Simulation summary

We ran r2SCAN+rVV10 on CaCsAsS4 in P21/m, No. 11 and found that its E_hull is 0.0 meV atom⁻¹, its cohesive energy is 3.82 eV per atom and its ρ is 3.20 g/cm^3.